DFT results

According to r2SCAN, KYO2 [P63/mmc, hexagonal] has a net magnetic moment of 0.0 μB per atom.

At the r2SCAN level, KPbLaSe3 [Cmcm, orthorhombic] shows an electron mass in the lightest direction of 0.16 mₑ, a density-of-states mass of the electrons of 1.30 mₑ, an electrons' distance to the next band at their edge of 0.00 eV, an electrons' least distance to the next band, among the states near their edge of 0.00 eV, a distance from the electrons' edge to the other spin's of 0.00 eV and a hole mass in the lightest direction of 0.19 mₑ.

At the HSE06+D3 level, AuAlCl4 [P-42c, tetragonal] shows a formation energy of -1.1 eV per atom.

According to r2SCAN, TiNbAl [P63/mmc] has a density of 5.56 g/cm³, an energy above competing phases of -21 meV/atom, a cohesive energy of 5.28 eV/atom and a states at Fermi level of 0.38 per eV per atom.

At the r2SCAN level, Nb2GaSb3 [P-4m2] shows a formation energy of -0.3 eV per atom.

According to r2SCAN+rVV10, CaY2Te3 [P-3m1, trigonal] has a width of the clear window above the lowest plasmon of 0.00 eV, a width of the hyperbolic range of photon energy of 0.55 eV, a chroma C* of 18, a lightness L* of 47, a redness a* of 17 and a yellowness b* of 6.

According to r2SCAN+rVV10, NaCuTe [P63/mmc, hexagonal] has a density of 5.10 g/cm³, an energy above competing phases of 24 meV/atom and a cohesive energy of 3.16 eV/atom.

According to r2SCAN, AgInSiS4 [I-4, tetragonal] has a net magnetic moment of 0.0 μB per atom.

According to r2SCAN+rVV10, cesium hexafluoroantimonate (CsSbF6) [R-3, rhombohedral] has a density of 4.47 g/cm³, an energy above competing phases of -98 meV/atom and a cohesive energy of 3.95 eV/atom.

At the r2SCAN level, calcium metatantalate (CaTa2O6) [P-31m, trigonal] shows an electronic permittivity by r2SCAN of 3.97.

According to r2SCAN, scandium molybdate (Sc2Mo3O12) [Pbcn, orthorhombic] has an electronic permittivity of 3.18, a lowest optical vibration of 26 cm⁻¹, a highest vibration at Γ, with the longitudinal shift of 1008 cm⁻¹, a largest principal Born charge of Sc of 5.83 e and a largest principal refractive index of 1.80.

According to r2SCAN+rVV10, MnGe3Te4 [R3m, rhombohedral] has a volume of 26 Å³ per atom.

At the PBEsol level, CeRh3B [Pm-3m] shows a formation energy of -0.7 eV per atom.

At the r2SCAN level, MgRh2H2 [I4/mmm] shows a net magnetic moment of 0.0 μB per atom.

According to HSE06, Rb2AgInF6 [Fm-3m] has a volume of 18 Å³ per atom.

At the r2SCAN+rVV10 level, NaOH·2H2O [Amm2, orthorhombic] shows a strongest infrared line of 2685 cm⁻¹, a strength of the strongest infrared line of 5594 km/mol per formula unit, a strength per volume of all the infrared lines of 157.32 km/mol per Å³, a share of the strongest infrared line in the strength of all of 51 % and a highest vibration at Γ, without the longitudinal shift of 3764 cm⁻¹.